Computed values

According to PBE+D3(BJ), Bi5SbSe4Te5 (#8) (under biaxial strain of -1.2% in the (001) plane) has a unit-cell edge length a of 21.85 Å, a b of 4.209 Å, a c of 11.07 Å, a D_calc of 7.675 g/cm³, an average distance from each atom to its closest neighbor of 2.949 Å and a min. Sb–1NN distance of 2.961 Å.

According to DFT-PBE, a sheet of Bi2Sb2STe5 has a unit-cell edge length a of 4.315 Å, a b of 7.471 Å, an average distance from each atom to its closest neighbor of 2.951 Å and a separation of the outermost nuclei along the surface normal of 7.593 Å.